Calculated properties

Q: What does r2SCAN give for tetragonal F$_{10}$S$_{9}$Sm$_{8}$Sr$_{2}$ (I4/mmm)?
A: The density is 6.04 g/cm³ and the energy above competing phases is 17 meV/atom.

Q: What does PBE give for ThUGa6 (Fm-3m)?
A: The density is 8.95 g/cm³, the energy above competing phases is 39 meV/atom, the cohesive energy is 3.89 eV/atom and the states at Fermi level is 0.71 per eV per atom.

In the lab, CuI (F-43m) shows a density of 5.62 g/cm³ (marshite, 298 K) and a cohesive energy of 2.65 eV per atom.
Q: What does r2SCAN give for γ-copper(I) iodide?
A: The density is 5.79 g/cm³, the energy above competing phases is 22 meV/atom and the cohesive energy is 2.77 eV/atom.

Q: What does r2SCAN+rVV10 give for rhombohedral Pb$_{5}$Pd$_{4}$ (R3m)?
A: The density is 11.85 g/cm³, the energy above competing phases is 50 meV/atom, the cohesive energy is 3.92 eV/atom and the states at Fermi level is 0.47 per eV per atom.

Task: estimate the PBE result for tetragonal BLi$_{2}$N$_{2}$ (I4/mmm).
Answer: density 1.40 g/cm³, energy above competing phases 373 meV/atom, cohesive energy 4.47 eV/atom and states at Fermi level 0.45 per eV per atom

Task: estimate the r2SCAN+rVV10 result for InTiSeBr5 (P2/m).
Answer: density 4.54 g/cm³, energy above competing phases 22 meV/atom and cohesive energy 3.35 eV/atom

Q: What does r2SCAN+rVV10 give for monoclinic Bi$_{2}$CaS$_{4}$ (C2/m)?
A: The density is 5.03 g/cm³, the energy above competing phases is 24 meV/atom and the cohesive energy is 3.79 eV/atom.

Task: estimate the r2SCAN+rVV10 result for hexagonal BaPt$_{3}$Sr$_{2}$ (P$\bar{6}$2m).
Answer: density 8.88 g/cm³, energy above competing phases 9 meV/atom, cohesive energy 4.92 eV/atom and states at Fermi level 0.25 per eV per atom

Q: What does PBEsol give for orthorhombic HfSi$_{3}$ (Cmcm)?
A: The density is 6.88 g/cm³ and the states at Fermi level is 0.23 per eV per atom.

Task: estimate the PBE result for D022 Ni$_{3}$V.
Answer: density 8.39 g/cm³, energy above competing phases -48 meV/atom, cohesive energy 5.16 eV/atom and states at Fermi level 0.63 per eV per atom

Q: What does r2SCAN+rVV10 give for orthorhombic Ga$_{5}$Ge$_{3}$Te$_{4}$ (Pmn2$_{1}$)?
A: The density is 5.43 g/cm³, the energy above competing phases is 35 meV/atom, the cohesive energy is 3.36 eV/atom and the states at Fermi level is 0.23 per eV per atom.

Task: estimate the r2SCAN+rVV10 result for hexagonal CaCuP (P6$_{3}$/mmc).
Answer: density 4.11 g/cm³, energy above competing phases -125 meV/atom, cohesive energy 4.30 eV/atom and states at Fermi level 0.04 per eV per atom

Q: What does r2SCAN give for monoclinic Ca$_{3}$Ni$_{6}$Y (Cm)?
A: The density is 5.30 g/cm³, the energy above competing phases is 37 meV/atom, the cohesive energy is 4.00 eV/atom and the states at Fermi level is 0.59 per eV per atom.

Task: estimate the r2SCAN+rVV10 result for hexagonal ordered Cs$_{0.5}$K$_{0.5}$Cu$_{2}$Si (P6$_{3}$/mmc).
Answer: density 4.44 g/cm³, energy above competing phases 51 meV/atom, cohesive energy 3.53 eV/atom and states at Fermi level 0.43 per eV per atom

Q: What does r2SCAN+D4 give for ScSBr (Pmmn)?
A: The density is 3.38 g/cm³ and the energy above competing phases is -8 meV/atom.

Task: estimate the r2SCAN+rVV10 result for cubic actinium trihydride (AcH$_{3}$) (Fm$\bar{3}$m).
Answer: density 7.86 g/cm³, energy above competing phases -51 meV/atom and cohesive energy 3.41 eV/atom

Q: What does r2SCAN+rVV10 give for trigonal B$_{3}$Cu$_{2}$I$_{2}$N$_{3}$ (P321)?
A: The density is 4.42 g/cm³ and the cohesive energy is 5.32 eV/atom.

Q: What does r2SCAN+rVV10 give for ThOI2 (Cmcm)?
A: The density is 6.21 g/cm³ and the cohesive energy is 5.50 eV/atom.

Task: estimate the r2SCAN+rVV10 result for orthorhombic zirconium nitride fluoride (ZrNF) (Fmmm).
Answer: density 5.08 g/cm³ and cohesive energy 6.74 eV/atom

Task: estimate the r2SCAN result for Re5Al4Si6 (I4).
Answer: density 10.02 g/cm³, energy above competing phases 45 meV/atom, cohesive energy 5.79 eV/atom and states at Fermi level 0.14 per eV per atom

Task: estimate the r2SCAN result for CsNaTiO3 (Cmcm).
Answer: density 4.41 g/cm³, energy above competing phases -4 meV/atom and cohesive energy 5.14 eV/atom

Q: What does r2SCAN give for rhombohedral AlMg$_{3}$P$_{3}$ (R3m)?
A: The density is 2.12 g/cm³ and the cohesive energy is 3.42 eV/atom.

Task: estimate the r2SCAN result for hexagonal Al$_{6}$La$_{2}$Tb (P6/mmm).
Answer: density 4.74 g/cm³ and states at Fermi level 0.376 per eV per atom

Q: What does r2SCAN give for tetragonal AcBi$_{2}$Pd (P4/nmm)?
A: The density is 10.54 g/cm³, the energy above competing phases is 19 meV/atom, the cohesive energy is 3.83 eV/atom and the states at Fermi level is 0.66 per eV per atom.